Calculated properties

ωB97M-V//ωB97X-D3(BJ) gives the gas-phase silylation SiH2Cl2 + Si2Cl6 → SiH2ClSiCl3 + SiCl4 (remark: not checked against measurements) an activation enthalpy at 298 K (from separated reactants, singlet path) of 255.6 kJ/mol.

r2SCAN+rVV10 gives the etch step (*Si)2(*SiH)SiCl + Cl2(g) → (*Si)2SiCl2 + *SiHCl (Cl2 breaking the Si-Si dimer bond) on mono-H-terminated Si(100)-(2×1) (one H bonded to each dimer atom) (1.18 nm² cell) a zero-point correction to the activation barrier (from the adsorbed state) of -0.02 eV, a zero-point correction to the transition-state energy (relative to the separated reactants) of 0.00 eV, a zero-point correction to the adsorption energy before reaction of 0.02 eV and a zero-point correction to the reaction energy (from the separated reactants to the product) of 0.06 eV.

r2SCAN+rVV10 predicts that Zn0.67Mg0.33O:Y with compensating cation vacancies, layered hexagonal with the layers fixed flat, cation-site fractions 8.33% Y and 4.17% vacant (stress-free, one quasi-random Zn26Mg16Y4O48 cell) has a mean Bader charge of Zn of 1.30 e, a mean Bader charge of Mg of 1.74 e, a mean Bader charge of Y of 2.15 e and a mean Bader charge of O of -1.46 e.

optB88-vdW//rev-vdW-DF2 gives the reaction Rh(acac)(CO)2* → Rh(CH3C(O)CHC(CH2)O)(CO)2* + H* on Rh(111) (acac: acetylacetonate) (remark: this method puts whole depositions too far uphill) a reaction energy (each species adsorbed separately) of -0.37 eV.

DFT (r2SCAN) predicts that an In atom (with a share of the trapped electrons; neighbours O at 2.16, 2.22, 2.24, 2.27 and 2.36 Å; nearest metal Ga at 2.76 Å; 4.39 Å from the defect) at interstitial H (charge -1; as a hydroxyl; nearest metals Zn at 2.3 Å, Zn at 2.5 Å, In at 2.6 Å, In at 2.6 Å and Ga at 3.0 Å) in amorphous InGaZnO4 (cooled at 3 K/ps) (remark: a learned potential made the glass; it may ionize in a larger cell; metals trap two of the electrons, and in HSE06 such forms are almost never as stable as charge +1) has a gain of s electrons in the atom's sphere (relative to the same atom without the defect) of 0.10.

DFT (r2SCAN) predicts that the Σ7 (41-50) twin boundary in WC-type MoP has a radius of the largest interstitial hole, to the nearest nucleus of 2.16 Å.

ωB97X-D3(BJ) predicts that gaseous Sn(hmds)2 (name: bis(bis(trimethylsilyl)amido)tin) has a Hirshfeld charge on the Sn atom of 0.45 e and a Hirshfeld charge on each bis(trimethylsilyl)amido ligand of -0.23 e.

PBE0-D3(BJ)//ωB97X-D3(BJ) gives gaseous SiN⁺ (triplet, cation of: silicon mononitride) (remark: the singlet is spin-contaminated, so the true gap is probably about twice this) an electronic energy of the singlet relative to the triplet of 0.48 eV.

DFT (LDA) gives perovskite SrTiO3 with 4 Sr replaced by Ba in a supercell of 8 formula units (one quasi-random cell, (001) film at +1% biaxial strain, space group Ama2, pseudocubic axes a ≤ b) (remark: not checked against measurements; for one orientation of the dopants; the cell is polar, so this may be a frozen ferroelectric's response; omits the quantum motion that keeps real SrTiO3 non-polar; includes local shifts around the defects) an ionic polarization from formal charges of 18.7 μC/cm².

scalar-relativistic r2SCAN gives a pair of neutral C and Fe atoms in vacuum (lowest electronic state found, spin-unrestricted) (remark: spin-contaminated, so the true ground state's may differ) a net number of unpaired spins (0.6 Å apart) of 0.00.

r2SCAN on r2SCAN+rVV10 geometries gives a surface Si atom (bonded to Si and Ge, and to 2 O of the adsorbate; 1.3 Å below the adsorbate-free surface's top heavy atom) beside reacted H2O2 (split into O (on Si), OH (on Si) and H2O (with OH from the slab, with no bond to the surface)) on Si0.5Ge0.5(100) passivated with OH on the Si end and H on the Ge end of every dimer, switching sides from one dimer to the next in the row (coverage 0.82 per nm²) (remark: one random arrangement of the alloy; other products may be lower) a Bader charge of Si (ground state) of 1.74 e and a Bader charge of Si (with the core hole, counting its charge) of 1.15 e.

hybrid DFT (HSE06) gives an O vacancy near the interface of monoclinic HfO2(001) on amorphous SiO2 (3.5 Å into the monoclinic HfO2 from interface 2, at a site bonded to 3 Hf) (remark: one site in one model) a net spin moment (charge state 0) of 0.00 μB and a shortest distance across the vacancy, Hf-Hf (charge state 0) of 3.12 Å.